MoC (P-6m2, #187), brittle cleavage parallel to the (10-10) crystallographic plane, isostructural with WC, split between atomic planes initially 1.68 Å apart, exposing C on one face and Mo on the opposite face / DFT-r2SCAN / traction at a rigid opening displacement of 1.05 Å 42.6 GPa / traction at a rigid opening displacement of 1.4 Å 27.6 GPa / traction at a rigid opening displacement of 1.9 Å 12.3 GPa / traction at a rigid opening displacement of 2.6 Å 2.58 GPa / traction at a rigid opening displacement of 3.6 Å 0.53 GPa
rhombohedral TiBaO3 (R3m, #160), phosphorus substituting for titanium (P_Ti), chemical potentials referenced to the elemental phases / DFT-HSE06 (remark: a hybrid suits this metal reservoir poorly; not checked against measurements) / E_form (EF at midgap) 2.67 eV / favored charge state for the Fermi level at the gap center 1 e / energy of formation for net charge +1 with the electron chemical potential at the VBM 0.60 eV
MoSi2 (I4/mmm), 0.2 at.% excess Mo / r2SCAN + transition-state theory with r2SCAN vibrations (remark: this method missed its lab check on diffusion in compounds; may not be converged with the cell's size; a lower path may exist) / Ea of the formula-unit net-transport diffusivity (not tracer) at 300 °C, ⊥ c 1.50 eV / log10 of the mass-transport (not tracer) diffusion coefficient of whole formula units in cm²/s at 100 °C in the basal plane -23.6 / log10 of the mass-transport (not tracer) diffusion coefficient of whole formula units in cm²/s at 300 °C in the basal plane -16.4 / log10 of the mass-transport (not tracer) diffusion coefficient of whole formula units in cm²/s at 400 °C in the basal plane -14.5 / pre-exponential factor of the net-transport (non-tracer) diffusion coefficient of whole formula units in the basal plane 0.0005 cm²/s / activation volume of the effective mass-transport diffusion coefficient of complete formula units, non-tracer, ⊥ c 0.59 atomic volumes
amorphous indium-gallium oxide (1:5 In:Ga), Ga atom (bonded to 5 O; 2.35 Å from the defect) at interstitial H (charge -1; as H on metal; nearest metals Ga at 1.6 Å, Ga at 2.3 Å, Ga at 2.4 Å, Ga at 2.8 Å and Ga at 3.0 Å) / HSE06 on r2SCAN geometries (remark: such values missed their lab check; a learned potential made the glass; usually not the lowest form at this charge) / ⁷¹Ga QCC (C_Q) 15.8 MHz
(100) surface of silicon, initially bare with p(2×2) buckled dimers, after addition of 13.5 fluorine atoms per square nanometer, one impact of a neutral 50 eV Ar atom, incident along the normal, on a line that passes 1.99 Å from F 0.9 Å above the top and 1.23 Å from F 0.2 Å below the top, slab at 0 K, depths below the host's highest atom, negative above it / r2SCAN molecular dynamics (remark: one trajectory, not a mean) / distance between the projectile and the closest atom at time 22.5 fs 1.64 Å / distance between the projectile and the closest atom at time 27.5 fs 1.99 Å / distance between the projectile and the closest atom at time 83.5 fs 2.58 Å / distance between the projectile and the closest atom at time 226.3 fs 2.74 Å / distance between the projectile and the closest atom at time 445.3 fs 2.64 Å / distance between the projectile and the closest atom at time 697.3 fs 2.62 Å
β-Si3N4(0001) with 6.0 NH2 and 6.0 NH per nm², band of the symmetric N-H stretch of NH2 bonded to Si (one mode per cell) at the reacting site before the step N-HfCl3* + N2H4 → N-HfCl2(NHNH2)* + HCl (earlier: HfCl4 binds at N-H and loses Cl as HCl), 1.5 nm² cell / r2SCAN+rVV10 / mean length of the bonds involved in the stretch 1.008 Å / Cartesian interatomic force constant along the bond 43.0 eV/Å²
Mo(110) without adsorbates, one impact of a neutral 50 eV Ar atom, θi = 0°, aim point 0.1 Å off the centre of the largest gap between the top atoms, impact parameters 1.56 Å and 1.72 Å to two Mo atoms at the top, T = 0 K, at the instant of maximum force on the projectile / RPBE on r2SCAN geometries (remark: not checked against measurements; one trajectory, not a mean) / potential energy relative to the slab at rest and the projectile at infinity 29.39 eV
Ge, cobalt on a lattice site (Co_Ge), at the measured lattice, charge 0, spin 1/2, about C3v symmetry, nucleus: Ge with 4 Ge at 2.44 to 2.46 Å, 3.99 Å from the atom with the most spin, mean of 3 alike / r2SCAN on HSE06 geometries (remark: may be spin-contaminated; the isotropic part lacks core polarization) / isotropic ⁷³Ge hyperfine constant -8.08 MHz / anisotropic ⁷³Ge hyperfine coupling constant b (A∥ = a + 2b) 0.07 MHz
V_O near the Al2O3/GaN(0001) interface, amorphous Al2O3 on GaN(000-1) (N face), interface no. 2, 1.1 Å from the interface into the Al2O3 / DFT-r2SCAN (remark: one site in one model; the defect moves or rebonds away from this site; the same calculation in HSE06 missed its lab check) / +1/0 trap level above the GaN valence band edge 0.77 eV
ZrO2 (polar orthorhombic, No. 29) doped with Y and V on 6.25% and 6.25% of the cation sites respectively, zero pressure, single Zr28Y2V2O64 SQS realization, uniform (no nucleation or domain walls) switching through the tetragonal phase / DFT (LDA) (remark: not checked against measurements) / energy of the polarization-reversed state with respect to the starting state, for a fixed dopant arrangement -1.7 meV per formula unit / spontaneous polarization Ps (half the switched charge along c) 46.5 μC cm⁻²
(101) surface of α-cristobalite SiO2 with 4.9 Q³ silanols/nm², band of the antisymmetric Ru-C stretch of C bonded to O and Ru (mixed with the torsion of OH bonded to Si; one mode per cell) at the reacting site after the step Ru(chd)(CO)3 → Ru(chd)(CO)2* + CO (chd = 1,3-cyclohexadiene), supercell cross-section 1.6 nm² / r2SCAN+rVV10 (remark: such values missed their lab check in r2SCAN+rVV10; the product may have lower forms) / harm. freq. 508 cm⁻¹
gas-phase reaction Ga(CH3)2I + HI → Ga(CH3)I2 + CH4 / transition-state theory with Eckart tunneling on PBE0-D3(BJ)//ωB97X-D3(BJ) (remark: the same calculation in ωB97M-V missed its lab check on rates) / log10 of the bimolecular rate constant in cm³/(molecule·s) at 100 °C (high-pressure limit) -16.6 / log10 of the bimolecular rate constant in cm³/(molecule·s) at 200 °C (high-pressure limit) -15.9 / log10 of the bimolecular rate constant in cm³/(molecule·s) at 300 °C (high-pressure limit) -15.4 / log10 of the bimolecular rate constant in cm³/(molecule·s) at 400 °C (high-pressure limit) -15.0
AlN, silver substituting for aluminum (Ag_Al), charge -1, spin 1/2, about C3v symmetry, nucleus: Al with 4 N at 1.89 to 1.91 Å, 7.09 Å from the atom with the most spin / DFT-HSE06 (remark: the isotropic part lacks core polarization) / ²⁷Al isotropic hyperfine coupling constant 6.81 MHz / ²⁷Al anisotropic hyperfine constant b (A∥ = a + 2b) 1.02 MHz
bare RuO2(110), ordered monolayer of the carboxylic acid C9H18O2 (R-COOH → RCOO* + H*, R = octyl, H* on a surface anion), 2.55 molecules per nm², 1 per cell / optB88-vdW on rev-vdW-DF2 geometries (remark: not checked against measurements; r2SCAN+rVV10's magnetism here may be an artefact; without spin, though the layer may be magnetic) / reaction energy per molecule relative to the uncoated surface and gas-phase molecules (negative = favorable) -3.55 eV
zinc-blende GeSi (F-43m, #216), iridium substituting for silicon (Ir_Si), ordered model, q = +1, n_def = 1×10²⁰ cm⁻³, without phonon-carrier scattering / HSE06 (partly with r2SCAN force constants) + T-matrix and Boltzmann transport (remark: the same calculation in r2SCAN missed its lab check on dopants that give free carriers; from a small supercell, whose images affect the defect strongly; the real, disordered material conducts heat much less well) / mean phonon-defect scattering rate at 0.5 THz (force-constant perturbation only) 0.0067 ns⁻¹ / mean phonon-defect scattering rate at 1 THz (force-constant perturbation only) 0.10 ns⁻¹ / mean phonon-defect scattering rate at 1.5 THz (force-constant perturbation only) 0.50 ns⁻¹ / mean phonon-defect scattering rate at 2 THz (force-constant perturbation only) 1.7 ns⁻¹ / mean phonon-defect scattering rate at 3 THz (force-constant perturbation only) 42 ns⁻¹ / mean phonon-defect scattering rate at 4 THz (force-constant perturbation only) 45 ns⁻¹
individual Cl atom on an uncovered InAs(110) substrate / r2SCAN+rVV10 / nearest-neighbour distance to In at the preferred adsorption site 2.40 Å / had at the global-minimum site (zero at the clean surface's outermost atom) 1.37 Å / Bader charge q in the most favorable site -0.65 e / absolute value of the Hirshfeld-projected spin moment on the adatom, most stable site 0.02 μ_B